Au₄Cu₄Ru (space group I4/mmm, #139) by r²SCAN+rVV10 => density of states N(E) averaged over approximately E_F ± 0.2 eV 0.570 states/eV per atom, spin polarization near E_F -46.76 %, maximum local spin moment 1.335 Bohr magnetons